{"formula": "Rb3Ba2NpS6 (rubidium barium neptunium sulfide)", "sg": "C2/m, No. 12", "xc": "r2SCAN+rVV10", "mean Bader effective charge QB of Rb [e]": 0.80, "mean Bader effective charge QB of Ba [e]": 1.46, "mean Bader effective charge QB of Np [e]": 2.08, "mean Bader effective charge QB of S [e]": -1.24}
{"formula": "RhPdSb4 (rhodium palladium antimonide)", "sg": "P21/c, No. 14", "xc": "r2SCAN", "mean Bader effective charge QB of Rh [e]": -0.62, "mean Bader effective charge QB of Pd [e]": -0.53, "mean Bader effective charge QB of Sb [e]": 0.29}